Computed values

## fluorinated α-Al2O3(1-102), with 8.2 terminal F and 8.2 bridging F per nm², surface Al atom (bonded to 3 F, and to Cl of the adsorbate; 0.4 Å above the adsorbate-free surface's top heavy atom) beside reacted HfCl4 (split into Cl3Hf (on F) and Cl (on Al)), coverage 0.82 per nm²
r2SCAN ΔSCF on r2SCAN+rVV10 geometries results
remark: its lab check passed, but had no case like this; the surface is metastable, as it has a lower form; other products may be lower
XPS chemical shift of Al 2p3/2 from the substrate component: 0.50 eV
initial-state Al 2p3/2 chemical shift referenced to the substrate signal: -0.31 eV
final-state contribution to the Al 2p3/2 core-level shift relative to the substrate peak: 0.81 eV

## clean AlN(10-10), surface Al atom (bonded to 3 N, and to Cl of the adsorbate; level with the adsorbate-free surface's top heavy atom; one of 2 alike) beside reacted Si2Cl6 (split into Cl4Si2 (on Al and N) and 2 × Cl (on Al)), adsorbed at a surface density of 1.08 × 10¹⁴ per cm²
HSE06 ΔSCF on r2SCAN+rVV10 geometries results
remark: its lab check passed, but had no case like this; other products may be lower
XPS chemical shift of Al 2p3/2 from the substrate component: 1.80 eV